BeB$_2$C$_4$ [Cm] by G₀W₀@r²SCAN => calculated lowest direct G₀W₀ quasiparticle gap including SOC 1.28 eV, calculated offset of the smallest direct gap above the band gap in G0W0 with SOC 0.77 eV
ZnGa$_2$GeN$_4$ [Pmc2$_1$] by G₀W₀@r²SCAN (with r²SCAN's spin-orbit coupling added) => calculated lowest direct G₀W₀ quasiparticle gap including SOC 3.29 eV, calculated offset of the smallest direct gap above the band gap in G0W0 with SOC 0.00 eV
Zr3SnO8 [P-4m2] by G₀W₀@r²SCAN (with r²SCAN's spin-orbit coupling added) => calculated lowest direct G₀W₀ quasiparticle gap including SOC 5.85 eV, calculated offset of the smallest direct gap above the band gap in G0W0 with SOC 0.10 eV
WSbI [P6$_3$mc] by G₀W₀@r²SCAN (with r²SCAN's spin-orbit coupling added) => calculated lowest direct G₀W₀ quasiparticle gap including SOC 1.22 eV, calculated offset of the smallest direct gap above the band gap in G0W0 with SOC 0.41 eV